r²SCAN predicts that Pt4Sn (space group I4/m) has a resistivity–mean free path product along the worst axis of 11.1 ×10⁻¹⁶ Ω m². r²SCAN predicts that Ca2LaRh9 (space group R-3m) has a resistivity–mean free path product along the worst axis of 22.3 ×10⁻¹⁶ Ω m². r²SCAN gives Ni3Zn2B (space group C2/m) a resistivity–mean free path product along the worst axis of 15.7 ×10⁻¹⁶ Ω m². r²SCAN predicts that In5Ga (space group Cmmm) has a resistivity–mean free path product along the worst axis of 8.84 ×10⁻¹⁶ Ω m².